With r2SCAN meta-GGA, we obtain for Nb2SiB2 in P63/mmc (spin polarisation off) a cell volume per atom of 12.1 Å^3/atom.